Calculations on pyridine adsorbed on GaAs(100)-(2×2), ending in As dimers with one H each (coverage 0.78 per nm², intact) with r2SCAN+rVV10 yield a shortest nonbonded distance from adsorbate N to surface As of 2.79 Å.